Simulation summary

formula, space group, system, theory, remark, result
GeTiO4, No. 9, (100)-plane biaxial strain: +2%, r2SCAN+D3(BJ)-ATM+SOC, "doubtful: the cells may differ in a second way, such as a distortion that only some of them made, so their differences needn't come from the stated change", strain-induced change in total energy 0.647 meV per atom; average in-plane stress (σxx + σyy)/2 (tensile > 0) 0.189 GPa
Tl2SnZn2Te4, No. 12, -, PBEsol, -, ΔHf -0.3 eV atom⁻¹